Simulation summary

| Formula | Space group | Functional | Mean distance from W to its 13 nearest neighbours [Å] | Mean distance from Mo to its 13 nearest neighbours [Å] |
|---|---|---|---|---|
| MoWMn2Co4P4 | Pm, #6 | DFT (PBEsol) | 2.651 | 2.652 |